Calculated properties

formula	symmetry	theory	remark	result
CrPb₂	I4/mmm	HSE06	not the ground state; doubtful: it relaxed to a cell whose proportions differ from the given one's by over 8%; without LO-TO splitting	top zone-centre optical mode 123 cm^-1
ordered Cd₀.₂₅Hg₀.₂₅Zn₀.₅Te	I4̄	PET-OMat-S (machine-learned potential)	-	elastic constant C44 24.00 GPa; Poisson's ratio (Voigt–Reuss–Hill average) 0.301; polycrystalline longitudinal elastic wave velocity v_l 3.182 km/s; transverse elastic wave velocity in the polycrystal 1.698 km/s; elastic Debye temperature θ_D 176.3 K